* BeCdSeTe (Pmm2, no. 25): MACE-MPA-0 (machine-learned potential) ΔE$_{mix}$ vs. P$\bar{4}$m2 Be$_2$SeTe and P$\bar{4}$m2 Cd$_2$SeTe 70.89 meV/atom